First-principles data

Calculations on neutral V(Ni) (10-fold site) in monoclinic YCo₄Ni₈ (C2/m) (periodic cell with 26 atoms) with PBEsol+DMFT yield a largest lasting moment of a d shell in the paramagnet of 0.922 μB and a largest instantaneous moment of a d shell of 1.620 μB. With PBEsol+DMFT, we obtain for Fe(Ti) in monoclinic Hf₃Zr₂Ti₂N₇ (C2/m) (doped with 25% iron) a largest lasting moment of a d shell in the paramagnet of 2.731 μB and a largest instantaneous moment of a d shell of 2.851 μB. With PBEsol+DMFT, we obtain for neutral Nb(Ta) (site 2 of 2) in trigonal Ta₂Nb₃VC₃ (P3m1) (periodic cell with 36 atoms) a largest lasting moment of a d shell in the paramagnet of 0.161 μB and a largest instantaneous moment of a d shell of 1.785 μB. With PBEsol+DMFT, we obtain for Cr substituting for Hf in Hf2Ge (I4/mcm) (1 in 16) a largest lasting moment of a d shell in the paramagnet of 1.809 μB and a largest instantaneous moment of a d shell of 2.850 μB. Calculations on triclinic YMnGeO₅ (P1̄) with PBEsol+DMFT yield a largest lasting moment of a d shell in the paramagnet of 3.904 μB and a largest instantaneous moment of a d shell of 3.979 μB. With PBEsol+DMFT, we obtain for the (110) surface of MnRuCoSn (F-43m) (6.4 Å film) a largest lasting moment of a d shell in the paramagnet of 3.748 μB and a largest instantaneous moment of a d shell of 3.870 μB. Calculations on a (001)-oriented tetragonal Ir₂Ni surface (I4/mmm) (slab thickness = 10.8 Å) with PBEsol+DMFT yield a largest lasting moment of a d shell in the paramagnet of 0.160 μB, a largest instantaneous moment of a d shell of 1.078 μB and a mass enhancement of the quasiparticles of 1.164. Calculations on rhombohedral Pt₂PdNi₄ (R3m) with PBEsol+DMFT yield a largest lasting moment of a d shell in the paramagnet of 0.572 μB and a largest instantaneous moment of a d shell of 1.073 μB. With PBEsol+DMFT, we obtain for hexagonal Na₂TaVSe₄ (P6̄m2) a largest lasting moment of a d shell in the paramagnet of 0.616 μB and a largest instantaneous moment of a d shell of 2.045 μB. Calculations on Nb2MnSi2 (P4/mbm) with PBEsol+DMFT (remark: not the ground state) yield a largest lasting moment of a d shell in the paramagnet of 2.741 μB and a largest instantaneous moment of a d shell of 3.097 μB. Calculations on tetragonal Mg₆VZnO₈ (P4/mmm) with PBEsol+DMFT yield a largest lasting moment of a d shell in the paramagnet of 2.919 μB and a largest instantaneous moment of a d shell of 2.991 μB. With PBEsol+DMFT, we obtain for the (010) surface of PdGaF6 (P-1) (7.5 Å film) a largest lasting moment of a d shell in the paramagnet of 0.929 μB and a largest instantaneous moment of a d shell of 1.184 μB. With PBEsol+DMFT, we obtain for neutral Te(Ti) in monoclinic ordered Zr₀.₅Ti₀.₅Te₂ (P2/m) (periodic cell with 24 atoms) a largest lasting moment of a d shell in the paramagnet of 0.134 μB and a largest instantaneous moment of a d shell of 1.552 μB. With PBEsol+DMFT, we obtain for orthorhombic Sr₃Pd₆Sn₃As₂P (Fmm2) a largest lasting moment of a d shell in the paramagnet of 0.020 μB, a largest instantaneous moment of a d shell of 0.673 μB and a mass enhancement of the quasiparticles of 1.012. With PBEsol+DMFT, we obtain for a two-dimensional (2D) nanosheet of tetragonal Nb₂Se (P4/nmm) (1L) a largest lasting moment of a d shell in the paramagnet of 0.106 μB, a largest instantaneous moment of a d shell of 1.728 μB and a mass enhancement of the quasiparticles of 1.115. With PBEsol+DMFT, we obtain for a (001)-oriented orthorhombic Pd₂In surface (Pnma) (slab thickness = 12.4 Å) a largest lasting moment of a d shell in the paramagnet of 0.019 μB, a largest instantaneous moment of a d shell of 0.665 μB and a mass enhancement of the quasiparticles of 1.018. With PBEsol+DMFT, we obtain for P substituting for C (site 1 of 8) in Zr3NbSi4C8 (Pm) (1 in 16) a largest lasting moment of a d shell in the paramagnet of 0.159 μB and a largest instantaneous moment of a d shell of 1.678 μB. With PBEsol+DMFT, we obtain for a film with its surfaces parallel to the (110) planes of MnAl₄ (film thickness ~9 Å, {210}-oriented with respect to the parent cubic axes, Tl in place of the outermost Al) a largest lasting moment of a d shell in the paramagnet of 1.845 μB and a largest instantaneous moment of a d shell of 2.538 μB. Calculations on Bi substituting for Ta (site 1 of 2) in Ta2CrSe4Te2 (P3m1) (1 in 8) with PBEsol+DMFT yield a largest lasting moment of a d shell in the paramagnet of 2.428 μB and a largest instantaneous moment of a d shell of 2.969 μB. With PBEsol+DMFT, we obtain for Sc substituting for Zr (site 1 of 3) in HfZr2Co3 (P-3m1) (1 in 12) a largest lasting moment of a d shell in the paramagnet of 0.585 μB and a largest instantaneous moment of a d shell of 1.525 μB. With PBEsol+DMFT, we obtain for Ni3In (P63/mmc) a largest lasting moment of a d shell in the paramagnet of 0.182 μB and a largest instantaneous moment of a d shell of 1.003 μB. With PBEsol+DMFT, we obtain for Ga substituting for Mg in Mg2In3MnS8 (R-3m) (1 in 4) a largest lasting moment of a d shell in the paramagnet of 4.507 μB and a largest instantaneous moment of a d shell of 4.552 μB. Calculations on Al(Ni) in hexagonal HfNiP (P6̄m2) (sublattice concentration 1/12) with PBEsol+DMFT yield a largest lasting moment of a d shell in the paramagnet of 0.037 μB and a largest instantaneous moment of a d shell of 0.983 μB. Calculations on neutral V(Au) in trigonal NiAu₂Sb₆ (P3̄1m) (periodic cell with 27 atoms) with PBEsol+DMFT yield a largest lasting moment of a d shell in the paramagnet of 0.042 μB and a largest instantaneous moment of a d shell of 0.966 μB. With PBEsol+DMFT, we obtain for rhombohedral Na₂Mn₃Cl₈ (R3̄m) a largest lasting moment of a d shell in the paramagnet of 4.874 μB and a largest instantaneous moment of a d shell of 4.887 μB. With PBEsol+DMFT, we obtain for SrAgVTe3 (P21/m) a largest lasting moment of a d shell in the paramagnet of 2.524 μB and a largest instantaneous moment of a d shell of 2.829 μB. With PBEsol+DMFT, we obtain for Co2NiPtCu6 (Pm) a largest lasting moment of a d shell in the paramagnet of 1.148 μB, a largest instantaneous moment of a d shell of 1.716 μB and a mass enhancement of the quasiparticles of 2.899. With PBEsol+DMFT, we obtain for cubic Mo₄CoGaSe₈ (F4̄3m) a largest lasting moment of a d shell in the paramagnet of 1.528 μB and a largest instantaneous moment of a d shell of 1.838 μB. With PBEsol+DMFT, we obtain for tetragonal Ba₃CrO₅ (I4/mcm) a largest lasting moment of a d shell in the paramagnet of 1.845 μB and a largest instantaneous moment of a d shell of 2.216 μB. Calculations on Co2PtNi8 (C2/m) with PBEsol+DMFT yield a largest lasting moment of a d shell in the paramagnet of 1.286 μB, a largest instantaneous moment of a d shell of 1.767 μB and a mass enhancement of the quasiparticles of 2.598. With PBEsol+DMFT, we obtain for tetragonal MnCoPd₆ (P4/mmm) a largest lasting moment of a d shell in the paramagnet of 4.168 μB and a largest instantaneous moment of a d shell of 4.244 μB. Calculations on a (001)-oriented monoclinic SrNi₂In₂ surface (C2/m) (slab thickness = 9.6 Å) with PBEsol+DMFT yield a largest lasting moment of a d shell in the paramagnet of 0.076 μB, a largest instantaneous moment of a d shell of 0.941 μB and a mass enhancement of the quasiparticles of 1.223.